DFT results

[MACE-MPA-0 (machine-learned potential)] Li2InSbSe4 (space group I-4m2) (remark: doubtful: the cell and its end members may not have kept one structure): energy of mixing from LiInSe2 and LiSbSe2 in the I41/amd structure = -2.237 meV/atom